DFT results

amorphous In-Ga-Zn oxide (In:Ga:Zn = 1:3:6), Ga atom (bonded to 4 O; 3.77 Å from the defect) at an O vacancy with one H 2.9 Å away (charge -1; as H on metal; the missing O was bonded to 1 Ga and 2 Zn; the metals nearest to the vacant site are Ga at 1.5 Å, Zn at 1.7 Å, Zn at 1.8 Å, Zn at 2.7 Å and Ga at 3.3 Å); HSE06 on r2SCAN geometries (remark: such values missed their lab check; a learned potential made the glass; metals trap two of the electrons, and in HSE06 such forms are almost never as stable as charge +1); ⁷¹Ga quadrupole coupling C_Q (eQV_zz/h): -19.1 MHz
4-layer stack of GaSe in AbbA CaaC AccA CbbC stacking, stacking sequence read from the bottom up, capital letters denote anions; DFT-LDA (remark: not checked against measurements; the LDA lacks long-range dispersion); interlayer binding energy E_b per interface: 8.85 meV/Å²
monoclinic HfO2 (P21/c, monoclinic), Al_Hf–Al_Hf center, N↑ − N↓ equivalent to 0 μB at q = 0 and 1 μB at q = -1, higher-lying local minimum at q = -1; DD-r2SCAN (remark: a lower electronic state was found; one charge is never the lowest (negative U); such values missed their lab check); ΔE_rel at q = 0, initial geometry q = -1: 3.39 eV; Huang–Rhys factor for lattice relaxation after the charge-state change -1 → 0, evaluated in charge state 0: 54; effective harmonic phonon energy of the q = 0 potential energy curve in the 0/-1 configuration coordinate diagram: 61 meV; effective harmonic phonon energy of the q = -1 potential energy curve in the 0/-1 configuration coordinate diagram: 27 meV
amorphous oxide of In and Zn in the atomic ratio 1:3, O atom (bonded to 3 In and 1 Zn; 3.88 Å from the defect) at interstitial H (charge -1; as a hydroxyl; nearest metals Zn at 2.4 Å, Zn at 2.9 Å, In at 2.9 Å, Zn at 2.9 Å and In at 3.0 Å); DFT (r2SCAN) (remark: such values missed their lab check; a learned potential made the glass; it may ionize in a larger cell; metals trap two of the electrons, and in HSE06 such forms are almost never as stable as charge +1; includes a lasting rearrangement of the glass); C_Q (e²qQ/h) of ¹⁷O: 4.00 MHz; η_Q: 0.54
bare β-Mo2N(001), ordered monolayer of the carboxylic acid C19H38O2 (R-COOH → RCOO* + ½ H2, R = octadecyl), 5.54 molecules per nm², 1 per cell; optB88-vdW on rev-vdW-DF2 geometries (remark: this kind of calculation missed its lab check; r2SCAN+rVV10's magnetism here may be an artefact; such changes were mostly too negative; noisy by about 0.05 eV); ΔΦ: -0.99 eV
cubic BAs (F-43m), interstitial Mo, neutral; hybrid DFT (HSE06) (remark: from a small supercell, whose images affect the defect strongly); Mo self-force constant (same in all directions): 28.0 eV/Å²
8-cation-layer CeO2(110) slab (fluorite, Fm-3m) in vacuum, 2 HCl(ads) per side per cell, cell area 42 Å²; r2SCAN+rVV10 (remark: not checked against measurements; sensitive to the arrangement of H); avg. bond length of H2O bound to 1 cation (lower-E_vac face): 2.49 Å; average net Bader charge of H2O with 1 cation neighbor at the lower-vacuum-level surface: 0.02 e
zinc-blende ZnSe, V_Zn, N↑ − N↓ equivalent to 0 μB at q = 0 and 1 μB at q = -1, higher-lying local minimum at q = -1; r2SCAN + one-dimensional multiphonon theory with HSE06 coupling (remark: the spin is unsure; one vibration describes it poorly; one charge would lose its carrier to a band; from an extrapolated curve; other routes probably dominate; such values missed their lab check badly, and real capture can be far faster); hole trapping cross-section at 300 K, direct multiphonon mechanism, trap charge -1 before capture: 1.5e-23 cm²